Simulation summary

| formula | case | theory | remark | reaction energy of the ligand uptake step [eV] |
|---|---|---|---|---|
| (100)-oriented β-ZrF4 surface | reaction Zr(C2H5)* + F* + Zn(C2H5)2(g) → Zr(C2H5)2* + ZnF(C2H5)(g) at a top Zr atom (originally bonded to 6 F), surface area of 1.54 nm² per cell | ωB97M-V//r2SCAN+rVV10 | not checked against measurements | 1.45 |